a shorted capacitor of wurtzite AlN (0001) between Ti-ended TiN(111) electrodes, 12 cation planes thick, rock-salt TiN strained to fit the film, abrupt single-domain model, planes counted from the interface that the polarization points away from
functional: r²SCAN+rVV10
remark: not checked against measurements
local cation–anion polar displacement normal to the interface at cation plane 1: 0.58 Å
local cation–anion polar displacement normal to the interface at cation plane 2: 0.59 Å
local cation–anion polar displacement normal to the interface at cation plane 3: 0.59 Å
local cation–anion polar displacement normal to the interface at cation plane 4: 0.59 Å
local cation–anion polar displacement normal to the interface at cation plane 5: 0.59 Å
local cation–anion polar displacement normal to the interface at cation plane 6: 0.59 Å

orthorhombic nickel monosilicide [#62], 0.2 at.% Ni-rich
functional: RPBE + transition-state theory with r²SCAN vibrations
remark: the same calculation in r2SCAN missed its lab check on diffusion in compounds; a lower path may exist
Arrhenius activation energy of the c-axis mass-transport diffusion coefficient of Ni (not the tracer coefficient) at 300 °C: 2.25 eV
log10 D_Ni (cm²/s) at 100 °C, ∥ c, net transport, not tracer: -30.9
log10 D_Ni (cm²/s) at 300 °C, ∥ c, net transport, not tracer: -20.3
log10 D_Ni (cm²/s) at 400 °C, ∥ c, net transport, not tracer: -17.3

Si(100)-(2×1), with one OH and one H on each dimer, and every OH on the same side of the row, surface O atom (bonded to Si, and to C of the adsorbate; level with the adsorbate-free surface's top heavy atom) beside reacted CF2 (turned into CHF2 (with H from the slab, on O)), coverage 0.85 per nm²
functional: r²SCAN on r²SCAN+rVV10 geometries
remark: other products may be lower
initial-state Bader charge of O (no core hole): -1.42 e
q_Bader(O) with the core hole (hole charge included): -0.82 e

polar orthorhombic (Pca21) ZrO2 with Mg on 3.12% of the cation sites and compensating vacancies on 1.56% of the O sites, (111) film at +3% biaxial strain, one quasi-random Zr31MgO63 cell, single domain, axis 1 the long one and 3 along the polarization as counted from fluorite
functional: PBEsol
remark: not checked against measurements; the polar phase is strongly distorted
elastic stiffness constant C44: 57 GPa
elastic stiffness constant C55: 31 GPa
elastic stiffness constant C66: 36 GPa

a-InGaZnO (In:Ga:Zn = 2:2:1), Zn atom (bonded to 4 O; 2.47 Å from the defect) at interstitial H (charge -1; as a hydroxyl; nearest metals Zn at 2.5 Å, In at 2.7 Å, In at 2.8 Å, Ga at 2.9 Å and Zn at 2.9 Å)
functional: HSE06 on r²SCAN geometries
remark: such values missed their lab check; a learned potential made the glass; it may ionize in a larger cell; metals trap two of the electrons, and in HSE06 such forms are almost never as stable as charge +1; includes a lasting rearrangement of the glass
⁶⁷Zn quadrupole coupling C_Q (eQV_zz/h): -21.0 MHz

parallel bilayer of HfSe2 sliding from AbC AbC to AbC BcA stacking, stacking sequence read from the bottom up, capital letters denote anions
functional: rev-vdW-DF2
remark: not checked against measurements; sensitive to the choice of valence shells
interlayer binding energy (in AbC AbC stacking): 20.05 meV/Å²
sliding barrier (out of AbC AbC stacking): 35.61 meV per unit cell
sliding barrier per area (out of AbC AbC stacking): 2.949 meV/Å²
sliding barrier (out of AbC BcA stacking): 2.78 meV per unit cell
peak interlayer shear stress (out of AbC AbC stacking): 531 MPa

AuCu3-type YTl₃, DFT-r2SCAN optimised crystal structure
functional: HSE06 + Boltzmann transport with a constant relaxation time
remark: the same calculation in r2SCAN missed its lab check on Hall coefficients for a constant mean free path; the mean Hall coefficient's sign depends on the scattering that is assumed
normal Hall coefficient at 295 K (low field, negative for n-type conduction): -2.67 ×10⁻¹⁰ m³/C

cubic nickel monoaluminide [#221], [001]-oriented step edge on the (110) face, (320) vicinal, 10.1 Å terraces, step height 1 layer, no reconstruction, 2nd-lowest-energy edge termination (PBEsol, midpoint μ), min. CN = 8 at Ni, Al deficit 0.5 atoms/period vs bulk + terraces
functional: LDA on rescaled PBEsol geometries
remark: the same calculation in r2SCAN+rVV10 missed its lab check
step formation energy per period at chemical potentials midway between the elemental limits: 989 meV
step energy per unit length at chemical potentials midway between the pure-element limits: 348.6 meV/Å
step formation energy per period in the Ni-rich limit (μ_Ni of pure Ni): 634 meV
step formation energy per period in the Al-rich limit (μ_Al of pure Al): 1344 meV

polar orthorhombic (Pca21) HfO₂, (001) film, εxx = εyy = -1%
functional: LDA
remark: not checked against measurements
mean static dielectric constant at fixed strain: 20.4
ε⊥ (static, normal to the film plane, fixed strain): 20.4
direction-averaged optical permittivity: 5.16
static k value along the long a-axis at fixed strain: 18.3
strain-clamped static dielectric constant εbb: 22.4
low-frequency dielectric constant along [001], the polar axis, at constant strain: 20.4

activated complex in the gas-phase protolytic reaction between NbCl₅ and H₂O₂ that yields Nb(OOH)Cl₄ and HCl, on the singlet potential energy surface
functional: ωB97X-D3(BJ)
incipient H–Cl bond distance: 1.44 Å
Mayer bond order of the incipient H···Cl bond: 0.65

complex formation in water (C₂H₄O₂ + [TiO(OH)₄]²⁻ → [TiO(C₂H₃O₂)(OH)₃(H₂O)]²⁻), ligand, in any protonation state: acetate
functional: ωB97M-V/C-PCM//B3LYP-D4 with no outer waters
remark: not checked against measurements, and ωB97M-V/SMD's mean absolute error on binding constants is 8.1 log units
logarithmic equilibrium constant log K at 25 °C: 6.3

amorphous Ga-Zn oxide (Ga:Zn = 5:1), O atom (of a hydroxyl; neighbours Ga at 1.89 Å (which has 5 O), Ga at 1.94 Å (3 O); H at 0.970 Å; 0.97 Å from the defect) at interstitial H (charge -1; as a hydroxyl; nearest metals Ga at 2.4 Å, Ga at 2.4 Å, Zn at 2.9 Å, Ga at 2.9 Å and Ga at 3.3 Å)
functional: r²SCAN
remark: not checked against measurements; a learned potential made the glass; metals trap two of the electrons, and in HSE06 such forms are almost never as stable as charge +1; without the cell's charged background, about 0.2 eV higher per unit of positive charge; with the core hole its sign may differ
initial-state ΔBE(O 1s) vs. the O mean in the defect-free film: 0.97 eV
O 1s binding energy shift without final-state effects, relative to the same atom in the absence of the defect: 2.05 eV

bare TiN(100), reaction [C5H7O2]* + Mo(NMe2)4 → NMe2* + [C5H7O2]Mo(NMe2)3* (Mo(NMe2)4 = tetrakis(dimethylamido)molybdenum) at a full inhibitor layer of acetylacetone (enol) (bound by Hacac → C5H7O2* + ½ H2; 3.4 per nm²), 1.78 nm² cell
functional: rev-vdW-DF2//r²SCAN+rVV10
remark: not checked against measurements; a structure isn't fully relaxed; from a constrained structure, not a true saddle; its electronic state is in doubt
energy of the transition state with respect to the separated reactants: 3.99 eV
ETS − EIS, with the adsorbed state as initial state (IS): 4.48 eV

gaseous AcOnBu, name: butyl acetate
functional: ωB97X-D3(BJ)
lowest net charge of one CH₃ group from Hirshfeld population analysis: 0.01 e
most positive Hirshfeld fragment charge of any CH₃ unit: 0.08 e
lowest net charge of one CH₂ group from Hirshfeld population analysis: 0.00 e
most positive Hirshfeld fragment charge of any CH₂ unit: 0.11 e
lowest O Hirshfeld atomic charge: -0.29 e
Hirshfeld charge of the most positive oxygen atom: -0.13 e

gas-phase dissociation Ru(OMe) → Ru + OCH3
functional: r²SCAN-D4//ωB97X-D3(BJ)
remark: not checked against measurements; an atom's spin-orbit lowering may be too small
bond strength (BDE, 0 K): 2.80 eV

B-doped wurtzite GaN with B on 8.33% of cation sites, (0001) film biaxially strained by +2%, one Ga₄₄B₄N₄₈ SQS, P reversal in 48 f.u., lowest path found, path unconstrained
functional: PBEsol
remark: not checked against measurements
barrier height for polarization switching: 99.9 meV per formula unit